DFT results

We ran scalar-relativistic r²SCAN on an isolated neutral O–As atom pair (lowest electronic state found, interaction energy divided by the bare nuclear Coulomb repulsion) (remark: not checked against measurements) and found that its Coulomb screening factor for atoms 1 Å apart is 0.00874, its Coulomb screening factor for atoms 1.1 Å apart is 0.00454, its Coulomb screening factor for atoms 1.2 Å apart is 0.00174, its Coulomb screening factor for atoms 1.3 Å apart is -5.7e-05 and its Coulomb screening factor for atoms 1.4 Å apart is -0.00116.

We ran r²SCAN ΔSCF on r²SCAN+rVV10 geometries on a surface Hf atom (bonded to 6 O, and to O of the adsorbate; 1.6 Å below the adsorbate-free surface's top heavy atom) beside the adsorbed product of the step O-Hf(NEtMe)3* + H2O → O-Hf(NEtMe)2(OH)* + HNEtMe (earlier: Hf(NEtMe)4 binds at O-H and loses NEtMe as HNEtMe) on hydroxylated monoclinic HfO$_2$($\bar{1}$11) surface (2.3 terminal OH/nm², 2.3 bridging OH/nm²) (coverage 0.76 × 10¹⁴ cm⁻²) (remark: its lab check passed, but had no case like this; its calibration, in a metal, may not carry over; the product may have lower forms; less sure for a transition metal in a compound) and found that its Hf 4f7/2 XPS binding energy referred to the vacuum level of the surface before adsorption and calibrated to a single measured peak is 21.48 eV.

We ran DFT (r2SCAN) on an interstitial rhenium atom in Si (most stable configuration of each charge state) and found that its (+/0) donor level above the valence band is 0.50 eV, its pressure coefficient of the (+1/0) charge transition level with respect to the valence band edge is -12 meV/GPa and its ∂(E$_{CBM}$ − ε(+1/0))/∂P is -6 meV/GPa. Experimentally, Si (Fd-3m) has a defect level below the conduction band of 0.35 eV (for Re, donor, probably interstitial).

When a C atom (bonded to 3 H and C; one of 2 alike) of intact adsorbed acetylacetone (enol) on dehydrated amorphous SiO$_2$ surface exposing strained silicon atoms and bearing 1.4 free OH groups per square nanometer (coverage 0.69 × 10¹⁴ cm⁻²) is calculated with r²SCAN ΔSCF on r²SCAN+rVV10 geometries (remark: not checked against measurements; one small patch, and a learned potential made the glass; the surface is metastable, as it has a lower form; at best metastable, as a reacted form is lower), the C 1s chemical shift ΔE$_b$ against C with 3 H and one C as neighbours (the heavy one at 1.50 Å) in acetylacetone vapour is 0.45 eV, the initial-state part of the C 1s shift (relative to C bonded to 3 H and C in gaseous Hacac, 1.50 Å from its heavy neighbour) is 1.19 eV and the final-state (screening) part of the C 1s shift (relative to C bonded to 3 H and C in gaseous Hacac, 1.50 Å from its heavy neighbour) is -0.74 eV.

When gaseous CH2CHCCF2 is calculated with ωB97M-V//ωB97X-D3(BJ) (remark: not checked against measurements), the adiabatic ionisation potential (AIP) is 8.49 eV.

We ran RPBE//rev-vdW-DF2 on the reaction 3 Al(C2H5)3(g) + IrF6(g) → IrAl(s) + 2 AlF3(g) + 9 C2H4(g) + 9/2 H2(g) (remark: this method missed its lab check, putting depositions too far uphill) and found that its reaction energy (electronic) is -7.88 eV, its reaction free energy at 200 °C with each gas at 1 bar is -16.35 eV, its reaction free energy at 300 °C with each gas at 1 bar is -17.84 eV and its reaction free energy at 400 °C with each gas at 1 bar is -19.32 eV.

We ran HSE06 on r²SCAN geometries on an O atom (bonded to 2 In and 1 Zn at 1.90 to 2.09 Å) in amorphous InGaZnO4 of low density (5.24 g/cm³) (defect-free, quenched sample 3) (remark: such values missed their lab check; a learned potential made the glass) and found that its electric quadrupole coupling constant C_Q of the O-17 nucleus is 4.17 MHz.

We ran r²SCAN+rVV10 on La-doped wurtzite Al$_{0.75}$Sc$_{0.25}$N with La on 8.33% of cation sites ((0001) film, ε$_{xx}$ = ε$_{yy}$ = +2%, single SQS cell (Al$_{32}$Sc$_{12}$La$_4$N$_{48}$), single ferroelectric domain) (remark: not checked against measurements) and found that its C$_{11}$ is 252 GPa, its C$_{12}$ is 124 GPa, its C$_{13}$ is 117 GPa, its C$_{33}$ is 200 GPa and its C$_{44}$ is 93 GPa.

We ran HSE06 on r²SCAN+rVV10 geometries on polar orthorhombic (Pca21) Hf0.5Zr0.5O2 with Pb on 6.25% of the cation sites and compensating vacancies on 3.12% of the O sites (stress-free, one quasi-random Hf15Zr15Pb2O62 cell, uniform polarization reversal with oxygen crossing the cation planes, through Pbcm) (remark: not checked against measurements) and found that its polarization reversal barrier is 157.8 meV per formula unit.

We ran DFT (r2SCAN) on the polar o-phase of ZrO$_2$ (Pca2_1) with Sn substituting 6.25% of the cations and 3.12% of the O sites left vacant without charge compensation (cell and ions relaxed to zero stress, single Zr$_{30}$Sn$_2$O$_{62}$ SQS cell, single-domain state, 1 along the long axis, 3 along P measured from the fluorite phase) (remark: not checked against measurements) and found that its d33 is -0.7 pm/V, its d31 is -4.7 pm/V, its d32 is -4.1 pm/V, its d15 is -5.5 pm/V, its d24 is 9.0 pm/V and its effective piezoelectric coefficient d33,f of a clamped film along c is -3.27 pm/V.

We ran rev-vdW-DF2 on an ordered monolayer of the amine C4H11N (R-NH2 → RNH2*, R = butyl) on pristine (001) facet of monoclinic-phase WO$_3$ (surface density 1.84 molecules per nm², 1 in each cell) (remark: this kind of calculation missed its lab check; such changes were mostly too negative) and found that its Φ$_{coated}$ − Φ$_{uncoated}$ (step in E$_{vac}$ at zero band bending) is -1.33 eV.

We ran r²SCAN+rVV10 on rev-vdW-DF2 geometries on an ordered monolayer of the thiol C8H18S (R-SH → RS* + ½ H2, R = octyl) on pristine Pt(111) (surface density 3.75 molecules per nm², 1 in each cell) (remark: this kind of calculation missed its lab check; such changes were mostly too negative) and found that its change in work function after coating (Δφ) is -2.08 eV.